Computed values

Formula, Symmetry, System, experiment, Theory, Remark, Result
CuNi2Y3, "P4/mmm, #123", -, -, PBEsol, -, ΔH_f -0.3 eV/atom
Pb2CaCl6, "C2/m, #12", -, -, rVV10, -, conduction-band effective mass 0.65 mₑ
Mg2SiO4, "Fd-3m, #227", "+3% strain along the [111] axis, no transverse cell relaxation", "unstrained Mg2SiO4 (olivine): refractive index 1.651 (at 589 nm, mean index)", HSE06+BSE, -, 589 nm refractive index with excitonic contributions included 1.752
TiNb2C2, Immm, -, -, LDA, -, density of states N(E) averaged over approximately E_F ± 0.2 eV 0.486 states/eV per atom
HgPb2S2Se, "P1, #1", -, -, PBEsol, -, volume per atom 26 Å3/atom
Ru3W2Ta4, "P-3m1, #164", -, -, r2SCAN+SOC, -, ΔH_f -0.2 eV/atom
CdSr2O2ClBr, "I4mm, #107", -, -, r2SCAN, -, computed E_g (direct) 3.491 eV
BaMg2Zn2, C2/m, -, -, HSE06, -, lowest optical-branch frequency at the BZ center (negative for an imaginary mode) 68.46 1/cm
Sc4Si3GeO14, "Pm, #6", -, -, DD-r2SCANH, -, computed energy band gap 7.9 eV
ZnMg2O3, "P4/nmm, #129", -, -, PBEsol+D3(BJ), -, computed E_g (direct) 3.214 eV
Ag2AlGaS4, I-4, -, -, SevenNet-l3i5 (machine-learned potential), -, modulus of rigidity (Hill average) 17.85 GPa; VRH-averaged elastic modulus E 48.91 GPa; highest Gamma-point phonon wavenumber of the calculated cell 407.2 1/cm; mixing energy relative to AgGaS2 and AgAlS2 in the I-42d structure 0.810 meV per atom; Poisson's ratio (Hill) 0.370; longitudinal acoustic velocity (polycrystalline average) 4.552 km s⁻¹
TiHf2S6, "P-3m1, #164", biaxially strained by +1% in the (0001) plane, -, HSE06+D3, without LO-TO splitting, highest-frequency Γ mode without LO–TO splitting 365 1/cm
SnZnSSe, "Cm, #8", -, -, r2SCAN, -, conduction-band effective mass 0.57 mₑ
AlBN2, "R3m, #160", uniaxial strain ∥ [0001]: +1.5%, -, r2SCAN, -, a-axis lattice constant 2.842 angstrom; unit cell dimension c 28.32 angstrom; D_calc 3.311 g/cm³; mean nearest-neighbour distance 1.663 angstrom; d_min(Al–first shell) 1.804 angstrom; largest Al–ligand distance in the first coordination shell 1.900 angstrom
InAl2Fe2Mn, "I4/mmm, #139", -, -, LDA, -, magnetic moment per atom 0.6 μB/atom
Hg4MgSTe4, "Imm2, #44", uniaxial strain ∥ [001]: -3%, -, PBEsol, -, lowest optical-branch frequency at the BZ center (negative for an imaginary mode) 13.51 1/cm